Experiment gives LaSn3 (Pm-3m) a = 4.782 Å (ordered Cu3Au type). At the PBE level, AuCu3-type LaSn3 shows a cell length a of 4.815 angstrom, a density of 7.366 g/cc, a mean nearest-neighbor separation of 3.404 angstrom and a shortest nearest-neighbor distance of 3.404 angstrom.